First-principles data

gaseous Ti(NMe2)(OH), name: (dimethylamido)(hydroxo)titanium by binary-encounter-Bethe (BEB) theory on Hartree-Fock orbitals with an ωB97M-V threshold (remark: not checked against measurements; Hartree-Fock's electronic state may differ from DFT's) → peak total electron-impact ionization cross section 13.5 Å², electron energy at the peak of the ionization cross section 78 eV
gaseous GaHI2, name: hydridodiiodogallium by ωB97M-V without VV10//ωB97X-D3(BJ) (remark: not checked against measurements) → mean static electronic polarizability 15.0 Å³
amorphous SiO2 with 4.1 OH per nm², (2,4-dimethylpentadienyl)(ethylcyclopentadienyl)ruthenium adsorbed, 1.45 nm² cell by transition-state theory on optB88-vdW//r²SCAN+rVV10 (remark: not checked against measurements; one patch of a glass that a learned potential made; the slab has a lower form) → Arrhenius activation energy of molecular desorption (250 °C) 1.30 eV, log10 of the rate constant of molecular desorption in s⁻¹ (150 °C) 2.7, log10 of the rate constant of molecular desorption in s⁻¹ (250 °C) 5.7, log10 of the rate constant of molecular desorption in s⁻¹ (350 °C) 7.7, log10 of the rate constant of molecular desorption in s⁻¹ (450 °C) 9.1
FeSi-type RuSi (space group P213), interstitial Cu by r2SCAN → Bader charge of the Cu atom (defect charge +1) -0.94 e, Bader charge of the Cu atom (defect charge 0) -0.93 e
amorphous In-Ga-Zn oxide (In:Ga:Zn = 1:2:1), In atom (bonded to 5 O; 1.80 Å from the defect) at an O vacancy (charge +2; the missing O was bonded to 1 In and 2 Ga; nearest metals In at 1.8 Å, Ga at 1.9 Å, Ga at 2.2 Å, Ga at 3.5 Å and Zn at 3.7 Å) by HSE06 on r²SCAN geometries (remark: such values missed their lab check, which had only other elements; a learned potential made the glass; includes a lasting rearrangement of the glass) → quadrupole coupling C_Q of ¹¹⁵In 170 MHz
the gas-phase reaction HfCl3(NHiPr) → HfHCl3 + HN=CMe2 by PBE0-D3(BJ) (remark: not checked against measurements; the saddle lies below the separated products) → activation enthalpy at 298 K (one step) 152.6 kJ/mol, activation entropy at 298 K and 1 bar (one step) -9 J/(mol K)
gaseous ReO2F2, name: difluorodioxorhenium by ωB97M-V//ωB97X-D3(BJ) → change in the cation's energy on relaxing from the neutral's geometry -0.92 eV, change in the anion's energy on relaxing from the neutral's geometry -0.56 eV
Au_5 on graphene, lowest form found, unreacted with the surface by rev-vdW-DF2 (remark: the same calculation in r2SCAN+rVV10 missed its lab check; a larger cell may hold a lower, longer shape) → binding energy per atom against isolated adatoms (positive if bound) 1.51 eV, energy to detach one atom as an isolated adatom 1.65 eV, energy per atom relative to the bulk metal 1.48 eV, binding energy per atom against free atoms (positive if bound) 1.89 eV, energy to split into adsorbed clusters of 3 and 2 atoms 1.62 eV
Si0.5Ge0.5(100)-(2×1), with one H on each dimer atom, etch step H(g) → H (on the site's own Si), with the surface's Ge-Si (the named bond) parted (the first reaction of H• near the Si-Ge back bond of (*Ge)2SiH2; once the site has reacted with 1 H2), at a site where one Si atom starts bonded to H at 1.49, H at 1.49, Ge at 2.38, Ge at 2.38 Å, 1.22 nm² cell by HSE06-D3(BJ)//r²SCAN+rVV10 (remark: not checked against measurements; one random arrangement of the alloy) → reaction energy (from the separated reactants to the product) -1.16 eV
gas-phase dissociation SiMe(NMe2)2⁻ → SiMe(NMe2) + NMe2⁻ by ωB97M-V//ωB97X-D3(BJ) (remark: not checked against measurements) → dissociation energy at 0 K 2.66 eV
AlN with 4.17% cation-site Dy doping in the layered-hexagonal (h-BN-type) phase, layers held planar, stress-free, one quasi-random Al46Dy2N48 cell by LDA (remark: not checked against measurements) → lattice constant a 3.306 Å, lattice constant c 4.156 Å
hydroxyl-terminated β-Ga2O3(010), 5.8 terminal OH and 5.8 bridging OH per nm², reaction O-H* + ZrCl4 → O-ZrCl3* + HCl (first ligand exchange), 1.37 nm² cell by ωB97M-V//r²SCAN+rVV10 (remark: not checked against measurements) → adsorption energy before reaction (negative if bound) -2.57 eV, reaction energy (from the separated reactants to the separated products, at the best site found) -2.19 eV
gaseous c-C5H10⁺, doublet, cation of: cyclopentane by ωB97X-D3(BJ) → zero-point energy 3.711 eV
gaseous Co(CO)(NO)(SMe2)⁻, doublet, anion of: carbonyl(dimethyl sulfide)(nitrosyl)cobalt by ωB97X-D3(BJ) → zero-point energy 2.493 eV
gas-phase dissociative electron attachment e⁻ + AsMe2(NCO) → AsMe(NCO) + CH3⁻ by B2GP-PLYP-D3(BJ)//ωB97X-D3(BJ) (remark: not checked against measurements) → thermochemical threshold energy at 0 K 2.70 eV
tantalum ruthenium boride (TaRuB) (space group Pmma), r2SCAN structure, axes b < c < a by LAK + Boltzmann transport with a constant mean free path (remark: not checked against measurements) → transverse orbital magnetoresistance Δρ/ρ (averaged over three axes, with field times mean free path at 100 T nm) 2.1 %, transverse orbital magnetoresistance Δρ/ρ (averaged over three axes, with field times mean free path at 1000 T nm) 56 %, longitudinal orbital magnetoresistance Δρ/ρ (averaged over three axes, with field times mean free path at 100 T nm) 0.86 %, longitudinal orbital magnetoresistance Δρ/ρ (averaged over three axes, with field times mean free path at 1000 T nm) 12 %
gallium nitride (GaN), vacancy–Sn defect pair (V_Ga–Sn_Ga), in the lowest form on its migration path by PBEsol (remark: a rival form or path lies close; not checked against measurements) → relaxation volume (charge -2, Fermi level at the valence band top) 8.5 Å³, relaxation volume (charge -2, Fermi level at the conduction band bottom) -2.7 Å³
vacuum-separated HfO2 (111) slab containing 5 cation layers and constructed from the monoclinic structure (space group P21/c), with 4 × (O replaced by 2 F) on each face per 49 Å² cell by r²SCAN+rVV10 (remark: not checked against measurements) → surface energy (mean of both faces, relative to the crystal and free HF and H2O at 0 K) -0.7 J/m2, energy relative to the bulk monoclinic (P21/c) phase and free HF and H2O at 0 K -221.4 meV per cation, energy change from the bare film (per O replaced by 2 F, taking up HF and giving off H2O, negative if favorable) -1.865 eV, magnitude of the difference between its faces' vacuum levels 0.00 eV, change in ionisation energy from the bare film (from the bulk band edge, mean of both faces) 2.60 eV
gaseous Sn(SiH3)4, name: tetrakis(silyl)tin by ωB97M-V//ωB97X-D3(BJ) → Si 3p share of the orbital emptied by vertical ionization 45 %, Sn 5p share of the orbital emptied by vertical ionization 34 %, H 1s share of the orbital emptied by vertical ionization 14 %, root-mean-square radius of the orbital emptied by vertical ionization 2.4 Å
[1-10] symmetric tilt grain boundary Σ19(331) in bcc tungsten by r2SCAN → radius of the largest interstitial hole, to the nearest nucleus 2.12 Å
amorphous mixed oxide of indium, gallium and zinc in the atomic proportions 3:1:1, O atom (of those within 4 Å) whose 1s level changes most at an O vacancy (charge +2) by r²SCAN with a full core hole (remark: such values missed their lab check; a learned potential made the glass; some sites aren't minima in HSE06; some sites include a lasting rearrangement of the glass) → shift of the centroid of the O K-edge absorption (relative to the same atom without the defect, mean over 16 sites) -0.04 eV, shift of the centroid of the O K-edge absorption (relative to the same atom without the defect, lowest of 16 sites) -0.30 eV, shift of the centroid of the O K-edge absorption (relative to the same atom without the defect, highest of 16 sites) 0.21 eV, scatter (1σ) of the shift of the centroid of the O K-edge absorption (over 16 sites) 0.16 eV, shift of the centroid of the O K-edge absorption (relative to the same atom without the defect, mean over the 3 sites where it's bonded to 2 In and 1 Ga) -0.05 eV, shift of the centroid of the O K-edge absorption (relative to the same atom without the defect, mean over the 3 sites where it's bonded to 3 In) -0.17 eV
abstraction reaction SiHCl3 + SiCl3 → SiHCl2 + SiCl4 in the gas phase by ωB97M-V//ωB97X-D3(BJ) (remark: this method missed its lab check on activation energies) → activation enthalpy at 298 K (from separated reactants, doublet path) 75.1 kJ/mol
gaseous TiF4(thf), name: tetrafluoro(tetrahydrofuran)titanium by PBE0-D3(BJ)//ωB97X-D3(BJ) (remark: not checked against measurements) → vertical ionization energy 10.96 eV, adiabatic ionization energy (the cation is in loosely held pieces) 9.51 eV, vertical electron affinity 0.29 eV, adiabatic electron affinity 1.11 eV, anion vertical detachment energy 2.12 eV
amorphous Ga-Zn-O with Ga:Zn = 2:1, Ga atom (neighbours O at 1.91, 1.91, 1.95, 2.00 and 2.08 Å; nearest metal Zn at 2.89 Å; 4.31 Å from the defect) at an O vacancy (charge +1; the missing O was bonded to 2 Ga and 1 Zn; nearest metals Ga at 1.7 Å, Ga at 1.8 Å, Zn at 2.2 Å, Zn at 3.0 Å and Ga at 3.0 Å) by LAK on r²SCAN geometries (remark: a learned potential made the glass; this form is never the stable one in HSE06) → net s spin on the atom (in its PAW sphere) 0.005 electrons, net p spin on the atom (in its PAW sphere) 0.005 electrons, net d spin on the atom (in its PAW sphere) 0.001 electrons
H_O (one H on an O site) in amorphous In-Ga-Zn oxide with In:Ga:Zn = 5:1:3, mean over sites by HSE06 + transition-state theory with r²SCAN prefactors (remark: a learned potential made the glass; not checked against measurements; in r2SCAN it would probably ionise first at some sites) → log10 of the lowest-barrier hop's rate per second (charge +1, H moves among the metals, at 100 °C) -10.9, log10 of the lowest-barrier hop's rate per second (charge +1, H moves among the metals, at 250 °C) -3.9, log10 of the lowest-barrier hop's rate per second (charge +1, H moves among the metals, at 400 °C) -0.1
aqueous complexation reaction [Fe(H2O)6]3+ + C3H3NS = [Fe(C3H3NS)(H2O)5]3+ + H2O, ligand, in any protonation state: thiazole by LC-ωPBE-D3(BJ)/SMD//B3LYP-D4 with no outer waters (remark: the same calculation in ωB97M-V/SMD missed its lab check; the method's mean absolute error on like measurements is 8.8 log units) → log10 of the binding constant at 25 °C 2.9
Ge-S bond-breaking step in wet etching of GeS2 (modeled by the GeH2(OH)-SGeH3 cluster) by liquid water, 3 further explicit waters, in pure water, associative path by PBE0-D3(BJ)/SMD//B3LYP-D4 (remark: this method missed its lab check) → Gibbs energy of the reactant complex relative to the separated reactants (25 °C) 11.9 kJ/mol, Gibbs energy of the first transition state relative to the separated reactants (Ge-O forms and 3 H transfers, 25 °C) 82.5 kJ/mol, Gibbs energy of the intermediate relative to the separated reactants (adduct, 25 °C) 83.8 kJ/mol, Gibbs energy of the product complex relative to the separated reactants (25 °C) 41.2 kJ/mol
the reaction Sc(CH3CH(CH2)CH3)Cp2* + H* → ScCp2* + CH3CH(CH3)CH3* on Al/Sc-terminated Al3Sc(111) by r²SCAN+rVV10//rev-vdW-DF2 (remark: the same calculation in rev-vdW-DF2 missed its lab check; a pose with a barely broken bond is lower) → activation barrier from the separately adsorbed reactants 1.11 eV
Cl-covered Si(001)-2×1, band of the Si-Cl stretch of Cl bonded to Si (one mode per cell) at the reacting site before the step SiCl2(g) + Cl* → SiCl3* (at a surface Si atom), 2.4 nm² cell by r²SCAN+rVV10 (remark: not checked against measurements; this method's intensities are noisy on Si and Ge, and weak ones by twofold or more) → infrared intensity (per cell, field normal to the surface) 13 km/mol
niobium silicide (NbSi2) (space group P6_222), freestanding 0.44 nm (0001) film, 2 atomic layers, 300 K, current along [11-20] by PBEsol on rescaled r²SCAN geometries (remark: not checked against measurements) → ballistic conductance per width 3.68 G₀/nm, ballistic conductance per cross-sectional area 0.653 ×10¹⁵ S/m², ratio to the bulk's ballistic conductance per area 1.81, ratio to the bulk's conductivity (at the same constant relaxation time) 2.32
otherwise H-covered Ge(001)-2×1 at ε∥ = −3.0%, reaction Cl* + H* → HCl(g) (recombinative desorption) at the two atoms of one dimer (Ge-Cl and Ge-H), 2.41 nm² cell by RPBE//r²SCAN+rVV10 (remark: r2SCAN+rVV10 missed its lab check on barriers) → activation barrier 1.50 eV, reverse barrier (from the adsorbed products) 0.10 eV, overall barrier (largest rise from any state to a later one, desorption included) 1.50 eV
InGaZnO4 (space group P2/m), vacancy of Zn, with its cations ordered, net spin 1 μB at charge +1 and 0 μB at charge 0 by DD-r²SCAN (remark: one charge is never the lowest (negative U)) → transition level above valence band (+1/0) 1.86 eV, transition level below conduction band (+1/0) 2.22 eV